[r2SCAN] Zr3WN6 (Ia-3): volume per atom = 12 Å³ per atom
[HSE06] BeCdSn2P4 (I-42m): magnetic moment = 0.0 Bohr magnetons per atom
[r²SCAN+rVV10] Sr3GaAlP4(101) slab (C2): valence band maximum below the vacuum level = 3.9 eV
[r2SCAN] YPdGe (Imm2), (051) surface: γ_surf = 1.4 J m⁻²